[hybrid DFT (HSE06)] SiO2 on Si0.75Ge0.25(001) strained to Si, Si dangling bond (backed by two Si and one Ge, a centre of the Pb family) with Sb in place of the Si near the interface, 0.9 Å into the Si0.75Ge0.25 from interface 1 (remark: one site in one model; not checked against measurements): passivation reaction energy (negative if exothermic) exchanging atoms with rhombohedral Sb and Si (Fermi level at mid-gap of Si0.75Ge0.25) = -0.94 eV